Compound & Space group & Case & Theory & Remark & Result \\
\hline
TlNaFr2Cl6 & No. 225 & - & HSE06 & - & calculated largest E_g near the Fermi energy 3.201 eV; calculated occupied-unoccupied gap 3.201 eV \\
Au6Ag5Sn & C2/m & (010) surface, 8.7 Å film & PBEsol & - & surface energy σ 1.12 J/m² \\
W7Mo2Nb12Hf7C21 & No. 1 & dopant pair: middle & PBEsol & doubtful: the cells may differ in a second way, such as a distortion that only some of them made, so their differences needn't come from the stated change & pair binding energy (negative = bound) 0.906 eV \\
ZnHgSeTe & No. 156 & neutral Te interstitial (Te_{i}), 32 atoms per supercell, pure elements as reference & LDA & - & ΔE_f 2.96 eV \\